{"formula": "YPt4", "sg": "Imma, #74", "case": "gap: HSE06, wavelength: 193, period: 100, width: 30, height: 150", "xc": "Meep, on PBEsol", "WGP extinction ratio at 193 nm [dB]": 18.7, "transmittance of the wire-grid polariser at a wavelength of 193 nm [%]": 30}
{"formula": "HfTi2N2", "sg": "Immm, #71", "xc": "r2SCAN+rVV10, for the best-conducting or the mean polarisation", "remark": "above a zero of ε1 at 1.23 eV that is too damped to count", "lowest plasmon energy for the most conductive or the average polarisation [eV]": 15.15}
{"formula": "Al2SiTe", "sg": "I-42d", "xc": "derived from AMSET without the carriers' screening of phonons (r2SCAN's bands fitted to HSE06's, with spin-orbit coupling), and from the phonons' Boltzmann equation (r2SCAN+rVV10)", "figure of merit zT at 600 K and optimal electron doping, with κl scaled from its 300 K value": 0.197}
{"formula": "MgV3O7", "sg": "Pnma, #62", "xc": "Boltzmann equation in the hybrid HSE06", "remark": "without scattering by spins", "orientationally averaged κph at room temperature from the BTE with HSE06 force constants [W/(m K)]": 2.61}
{"formula": "Ba6CuAg", "sg": "P-31c, #163", "xc": "r2SCAN meta-GGA", "largest atomic magnetic moment [μB]": 0.02, "Js [T]": 0.00, "magnitude of the spin polarisation of the Fermi-level density of states [%]": 0.00}
{"formula": "hexagonal GdInO3", "xc": "HSE06 hybrid DFT", "mean free path above which phonons carry half of the heat at room temperature (Boltzmann transport, HSE06) [nm]": 122.5, "Γ_4ph/Γ_total of heat-carrying modes (300 K, BTE, HSE06) [%]": 3.6}
{"formula": "CuMg2V2O8", "sg": "P21/c, #14", "xc": "r2SCAN+U with independent particles and r2SCAN+U's gap, where absorption reaches 1 per μm", "remark": "by direct transitions alone, 0.33 eV above the indirect gap", "absorption onset (α = 1 μm⁻¹) [eV]": 2.46}
{"formula": "BaTa2O6", "sg": "Pbam, #55", "xc": "HSE06 hybrid DFT", "remark": "without LO-TO splitting", "maximum zone-center phonon frequency (no LO-TO splitting) [cm⁻¹]": 854}
{"formula": "β-Si3N4", "sg": "P63/m", "xc": "r2SCAN meta-GGA", "calculated energy gap [eV]": 4.99, "measured": "Si3N4 (amorphous): band gap = 5.0 eV (298 K)"}
{"formula": "LiVSiO4", "sg": "Cmcm, #63", "xc": "Boltzmann equation in r2SCAN+U", "r2SCAN+U coherence fraction κC/(κP + κC) at room temperature [%]": 2.95, "mean phonon Γ/ω (r2SCAN+U, 300 K) [%]": 2.1}
{"formula": "YSc4Zr", "sg": "Amm2, #38", "xc": "DFT (PBEsol)", "cell volume per atom [Å^3/atom]": 24.5}
{"formula": "Nb4SiC3 MAX phase", "xc": "r2SCAN meta-GGA", "minimum over directions of the r2SCAN phonon-limited resistivity ρ at room temperature [μΩ cm]": 37.24}
{"formula": "hexagonal Co2Ge", "sg": "P63/mmc, #194", "xc": "Meep, on r2SCAN", "WGP extinction ratio at 365 nm [dB]": 25.5, "transmittance of the wire-grid polariser at a wavelength of 365 nm [%]": 65}
{"formula": "Ni3Sn-type LaAl3", "sg": "P63/mmc, #194", "xc": "r2SCAN with the coupling to phonons", "Sommerfeld constant from r2SCAN with any spin-orbit coupling correction included [mJ/(mol K²)]": 4.29}
{"formula": "Nb5Se8", "sg": "C2/m, #12", "case": "gap: HSE06, wavelength: 193, period: 100, width: 30, height: 150", "xc": "Meep, on r2SCAN", "WGP extinction ratio at 193 nm [dB]": 23.1, "transmittance of the wire-grid polariser at a wavelength of 193 nm [%]": 30}
{"formula": "InCrF6", "sg": "R-3", "xc": "r2SCAN+U", "remark": "the magnetic order is undecided", "largest atomic magnetic moment [μB]": 2.42, "Js [T]": 0.33, "ferromagnetic stabilization energy relative to the lowest competing magnetic order [meV per magnetic atom]": 0.0}
{"formula": "Ca5Ni2As", "sg": "I4/mcm", "xc": "r2SCAN meta-GGA", "cell volume per atom [Å^3/atom]": 25.2}
{"formula": "Y4TeS5", "sg": "C2/m", "xc": "r2SCAN meta-GGA", "shear elastic modulus [GPa]": 25, "Young's modulus [GPa]": 63}
{"formula": "juangodoyite Na2Cu(CO3)2", "xc": "r2SCAN+U", "remark": "without scattering by spins", "lattice thermal conductivity along the a axis at room temperature from the Boltzmann transport equation with r2SCAN+U [W/(m K)]": 1.21, "κ_lat,b (300 K, BTE, r²SCAN+U) [W/(m K)]": 1.82, "κL along c at room temperature (r2SCAN+U, phonon BTE) [W/(m K)]": 1.55, "maximum directional κL at room temperature from the r2SCAN+U phonon Boltzmann transport equation [W/(m K)]": 1.82, "average lattice thermal conductivity of the isotopically pure crystal at room temperature (BTE, r2SCAN+U) [W/(m K)]": 1.55}
{"formula": "BeCdSi2P4", "sg": "I-4", "xc": "ensemble Monte Carlo (on r2SCAN's valleys corrected by HSE06)", "electron vd (100 kV/cm) [10⁷ cm/s]": 1.02}
{"formula": "Lu2ZnS4", "sg": "Pnma", "xc": "HSE06 hybrid DFT", "cell volume per atom [Å^3/atom]": 23.0}
{"formula": "Ag2MgGeSe4", "sg": "I-4, #82", "xc": "HSE06 hybrid DFT", "calculated lowest direct bandgap [eV]": 1.58}
{"formula": "cooperite (PtS)", "case": "temperature: 600", "xc": "r2SCAN meta-GGA", "lattice contribution to the c-axis thermal conductivity at 600 K from Boltzmann transport theory at the r2SCAN level [W/(m K)]": 32.65}
{"formula": "TiMnGa2", "sg": "P4/mmm", "xc": "r2SCAN meta-GGA", "net magnetic moment μ [μ_B/atom]": 0.76}